Simulation summary

* Li3LaP2 [P-3m1]: r²SCAN me* (DOS) 1.0 m0, Nc at 300 K 2.5e+19 cm⁻³, energy offset of the second conduction band from the first 1.62 eV, hole effective mass mp* 0.60 m0, valence band DOS mass 2.0 m0, NV (300 K) 7.2e+19 cm⁻³
* La3FeSi3 [C2/m]: r²SCAN mean atoms-in-molecules (AIM) charge on La 1.25 e, mean atoms-in-molecules (AIM) charge on Fe -0.17 e, mean atoms-in-molecules (AIM) charge on Si -1.19 e
* Rh2MnGa [Fm-3m]: r²SCAN single-crystal elastic constant C11 268 GPa, single-crystal elastic constant C12 165 GPa, single-crystal elastic constant C44 116 GPa
* Ba2ZnGe2 [C2/m]: r²SCAN small-sphere absorption in water over the 400–700 nm range 14 μm²/μm³, small-sphere absorption in water over the 700–1350 nm range 5.8 μm²/μm³